DFT results

| Compound | Symmetry | Functional | Bulk modulus [GPa] |
|---|---|---|---|
| BSeF | Amm2 | PBEsol+D3(BJ) | 19 |
| InAl$_{5}$Sb$_{6}$ | R3 | DFT-r2SCAN | 54 |
| Be$_{2}$GeSiP$_{4}$ | I$\bar{4}$ | PET-OMat-S (machine-learned potential) | 87 |
| Cd$_{5}$SeTe$_{4}$ | R3m | PET-OMat-S (machine-learned potential) | 36 |
| GaAlS$_{2}$ | P$\bar{6}$m2 | rVV10 | 36 |
| LiRhS$_{2}$ | P$\bar{3}$m1 | DFT-PBEsol | 76 |
| Fr$_{2}$CsHF$_{2}$ | C2/m | DFT-PBEsol | 18 |
| PdAuZn | I4mm | PET-OMAD-S (machine-learned potential) | 158 |